SrPt$_3$Si$_2$ in P6$_3$/mmc, neutral Sr vacancy defect (VSr), calculated in a cell of 36 atoms by hybrid DFT (HSE06) (remark: doubtful) -> electronic DOS in a window of about ±0.4 eV centered on the Fermi energy 0.370 states/eV per atom
Sr$_2$Cu$_3$Al$_6$(10-10) surface in P-62m, thickness t = 13.4 Å by HSEsol+SOC -> electronic DOS in a window of about ±0.2 eV centered on the Fermi energy 0.269 states/eV per atom
Hf3Pt2Se10 in C2/m, sheet, 2 layers by HSE06+D3 -> theoretical min. direct gap 1.365 eV
ordered MgS$_{0.5}$Te$_{0.5}$(110) surface in I-42d, thickness t = 4.3 Å by PET-OMAD-S (machine-learned potential) -> γ$_{surf}$ 0.4 J/m²
Pb2SeTe in C2/m, In substituting for Pb (site 2 of 2), 1 in 18 by DFT-LDA -> theoretical ε(lowest unoccupied) − ε(highest occupied) 0.000 eV
TiV5Sb2 in P-4m2, neutral H interstitial, 32-atom cell by DFT (r2SCAN) -> electronic DOS in a window of about ±0.4 eV centered on the Fermi energy 0.894 states/eV per atom
CsGdTe$_4$ in P4/nbm, neutral Gd vacancy defect (VGd), calculated in a cell of 24 atoms by hybrid DFT (HSE06) (remark: doubtful: the k-mesh, or the interpolation on it, may be too coarse) -> total spin moment per cell 19 μB
SrCO3 in P21/m, (010) surface, 10.1 Å film by hybrid DFT (HSE06) -> γ$_{surf}$ 0.7 J/m²
AuSr₆N in C2/m, neutral native strontium interstitial, 32-atom simulation cell, with respect to the elemental phases by r2SCAN+rVV10+SOC (remark: doubtful: it includes the strain energy of another functional's geometry) -> defect formation energy 1.6 eV
PbCuF$_4$(010) surface in C2/m, thickness t = 8.6 Å by SevenNet-0 (machine-learned potential) -> γ$_{surf}$ 0.3 J/m²
PbBi3Fe3TiO12 in P1, neutral Pb-on-Bi antisite (site 2 of 3), 40-atom cell by DFT-LDA (remark: not the ground state; doubtful: the moment doesn't fit the electron count, so bands are partly filled on this k-mesh) -> total spin moment per cell 28.29 μB, maximum local spin moment 3.773 μB
LaBiO4, (001) film, about 10 Å thick (on the ordered crystal's own axes), with Se for the outermost O by hybrid DFT (HSE06) -> CBM depth below vacuum 5.3 eV
U$_2$Ir$_2$Tl in P4/mbm by hybrid DFT (HSE06) (remark: doubtful: it includes the strain energy of another functional's geometry) -> formation enthalpy -0.7 eV per atom
Ti$_3$Sb(111) surface in Pm-3m, thickness t = 7.1 Å by DFT (PBEsol) -> electronic DOS in a window of about ±0.2 eV centered on the Fermi energy 1.377 states/eV per atom
BaNiGa$_3$(100) surface in I4mm, thickness t = 11.0 Å by DFT (r2SCAN) -> electronic DOS in a window of about ±0.2 eV centered on the Fermi energy 0.654 states/eV per atom
Ni7Si in Fm-3m, Al substituting for Si, 1 in 4 by DFT (PBEsol) (remark: doubtful: the average over energy may be far from the value at the Fermi level itself, and can even change the other way) -> degree of spin polarisation around E$_F$ -34.18 %
Mg$_2$YAu$_2$ in I4/mmm by DFT (r2SCAN) -> volume 21 A^3/atom
Sc2Pd3Al in P-3m1, (10-10) surface, 3.9 Å film by DFT (PBEsol) -> vacuum work function 3.7 eV
Hg$_3$S$_2$F$_2$ in I2$_1$3, neutral F self-interstitial (F$_{\mathrm{i}}$), supercell size: 28 atoms, reference: pure elements by hybrid DFT (HSE06) -> defect formation energy 0.0 eV
Pb$_6$S$_5$Se in Pmmm by HISS+SOC -> theoretical widest gap in the density of states around E$_F$ 0.422 eV, theoretical ε(lowest unoccupied) − ε(highest occupied) 0.422 eV
AgTeF$_6$ in P-31c, Cl incorporated on the F sublattice (ClF), sublattice concentration 1/24 by PBEsol+D3(BJ) -> electronic DOS in a window of about ±0.4 eV centered on the Fermi energy 0.201 states/eV per atom
YFe$_2$AsP in Fmm2 by DFT (PBEsol) -> volume 14 A^3/atom
Cs2Cd2SPo2 in C2/m, (010) surface, 4.7 Å film by BLYP (remark: doubtful: it includes the strain energy of another functional's geometry) -> γ$_{surf}$ 0.2 J/m²
WTi$_2$VC$_4$(11-20) surface in R3m, thickness t = 6.0 Å by hybrid DFT (HSE06) -> theoretical band-gap energy 0.0 eV
SnTe$_2$ (tin ditelluride) in P6$_3$mc, Al incorporated on the Sn sublattice (AlSn), sublattice concentration 1/8 by HSE06+D3(BJ) -> electronic DOS in a window of about ±0.4 eV centered on the Fermi energy 0.328 states/eV per atom
Ba2ZnNAs in P21/m, neutral N interstitial, 30-atom cell, from the pure elements by r2SCAN+D4 (remark: doubtful: it includes the strain energy of another functional's geometry) -> defect formation energy 0.6 eV
ordered Mg$_{0.2}$Cd$_{0.8}$Se$_{0.4}$Te$_{0.6}$ in R3m by HSE03 -> theoretical band-gap energy 1.0 eV
SrTeF$_6$(100) surface in C2/m, thickness t = 8.9 Å by PBEsol+D3(BJ) (remark: doubtful: it includes the strain energy of another functional's geometry) -> γ$_{surf}$ 0.2 J/m²
MnIr$_3$Al$_2$ in P-3m1 by hybrid DFT (HSE06) (remark: doubtful: it includes the strain energy of another functional's geometry) -> formation enthalpy -1.0 eV per atom
TiPt$_2$Zn$_2$ in C2/m by vdW-DF-C09 (remark: doubtful: it includes the strain energy of another functional's geometry) -> formation enthalpy -0.7 eV per atom
Sr2CaIr in Pnma, neutral Ca vacancy, 32-atom cell by DFT (r2SCAN) -> electronic DOS in a window of about ±0.4 eV centered on the Fermi energy 0.489 states/eV per atom
Co$_2$PtNi$_3$(010) surface in Amm2, thickness t = 7.7 Å by DFT (PBEsol) -> net magnetic moment μ 1.0 μB/atom